When SnPbSr2O6 [No. 87] is calculated with DFT-LDA, the frequency of the lowest Γ-point optical mode (negative values denote imaginary frequencies) is -103.2 cm⁻¹. We ran DFT (PBEsol) on TiHfN2F2 [No. 115] and found that its frequency of the lowest Γ-point optical mode (negative values denote imaginary frequencies) is 22.24 cm⁻¹, its relative permittivity ε_r (electronic contribution, averaged over directions) is 7.927, its directionally averaged long-wavelength refractive index is 2.816 and its n_e − n_o is -0.187.